DFT-r2SCAN predicts that Ta$_{2}$AlC MAX phase has a formation energy per atom of -0.6 eV atom⁻¹. HSE06, on the structure from r²SCAN+U gives triclinic Ca$_{2}$Mo$_{3}$O$_{8}$ (P$\bar{1}$) an ε$_{∞}$ of 4.56. r²SCAN+U predicts that monoclinic Cu$_{2}$MoO$_{5}$ (C2/m) (remark: the magnetic order is undecided) has a net magnetic moment μ of 0.1 μ_B/atom. DFT-r2SCAN predicts that orthorhombic Ti$_{5}$B$_{6}$ (Cmmm) has a net magnetic moment μ of 0.0 μ_B/atom. DFT-PBEsol gives orthorhombic Sc$_{2}$CoCuSn$_{2}$ (Pmc2$_{1}$) a formation energy per atom of -0.5 eV atom⁻¹. DFT-HSE06 gives orthorhombic Ho$_{2}$CuS (Cmcm) a volume per atom of 21 Å^3/atom. DFT-r2SCAN predicts that tetragonal Fe$_{2}$MnGa (P4/mmm) has a maximum on-site magnetic moment of 3.16 μB, a saturation magnetic polarisation J$_{s}$ of 1.88 T, a modulus of the electron spin polarization P(E$_{F}$) of 68 % and an energy gain of the FM state over the most stable alternative spin configuration of 29 meV per magnetic atom. r²SCAN+rVV10 gives orthorhombic Cu$_{2}$MgSiS$_{4}$ (Pmn2$_{1}$) a mean linear thermal expansion coefficient at room temperature within the full quasi-harmonic approximation (r2SCAN) of 8.8 10⁻⁶/K, a r²SCAN fraction of the positive part of CTE(300 K) compensated by modes with γ$_{i}$ < 0 of 3 % and an absolute deviation of the average CLTE at room temperature from 17 × 10⁻⁶/K, calculated with vdW-corrected r²SCAN of 8.53 10⁻⁶/K. DFT-r2SCAN gives NbMoB3 (Cmcm) a theoretical band gap E$_{g}$ of 0.0 eV. DFT-r2SCAN predicts that trigonal Hf$_{5}$N$_{4}$ (P$\bar{3}$m1) has a volume per atom of 13 Å^3/atom. DFT-r2SCAN predicts that tetragonal Fe$_{4}$Ge(101) (I4/m) has a workfunction of 3.8 eV. r²SCAN, with independent particles gives spinel CoRh$_{2}$O$_{4}$ (gap: own, wavelength: 248, period: 100, width: 30, height: 150) a film RI at 248 nm of 2.34 and a film k at 248 nm of 0.84.